Computed values

DFT-r2SCAN predicts that LiMn₆Ga₂Sn₄ (space group P6/mmm) has a magnetization M of 0.00 Bohr magnetons per atom.
DFT-r2SCAN predicts that Li₃Mn₂SnP (space group P4mm) has a magnetization M of 0.00 Bohr magnetons per atom.
DFT-r2SCAN predicts that Ca₃NiCrO₆ (space group R3̄c) (remark: the magnetic order is undecided) has a magnetization M of 0.00 Bohr magnetons per atom.
r2SCAN+rVV10 predicts that Rb₆K₂Pd₃Sb₈ (space group C2/m) has a magnetization M of 0.00 Bohr magnetons per atom.
r2SCAN+rVV10 predicts that VS₄ (space group C2/c) has a magnetization M of 0.00 Bohr magnetons per atom.
r2SCAN+U predicts that Li2FeW2O8 (space group P-1) has a magnetization M of 0.00 Bohr magnetons per atom.
r2SCAN+rVV10 predicts that KTaWN4 (space group I-4) has a magnetization M of 0.00 Bohr magnetons per atom.
DFT-PBEsol predicts that Na₃SbS₃ (space group R3m) has a magnetization M of 0.00 Bohr magnetons per atom.
HSE06+D3 gives SrClF (space group R3̄m) a magnetization M of 0.00 Bohr magnetons per atom.
r2SCAN+U predicts that Li₃MnFe₃O₈ (space group R3̄m) has a magnetization M of 0.00 Bohr magnetons per atom.
DFT-r2SCAN predicts that Ni₂MnTeO₆ (space group R3) has a magnetization M of 0.00 Bohr magnetons per atom.
DFT-r2SCAN predicts that SrPd₂Si₂ (space group I4/mmm) has a magnetization M of 0.00 Bohr magnetons per atom.
r2SCAN+rVV10 gives LiCa₄B₃N₆ (space group Im3̄m) a magnetization M of 0.00 Bohr magnetons per atom.
HSEsol gives CsTlSnBr₆ (space group F4̄3m) a magnetization M of 0.00 Bohr magnetons per atom.
DFT-r2SCAN gives ZrMn₆Ge₅Si (space group P6̄m2) a magnetization M of 0.00 Bohr magnetons per atom.
HSEsol predicts that MgCd2WO6 (space group R3) has a magnetization M of 0.00 Bohr magnetons per atom.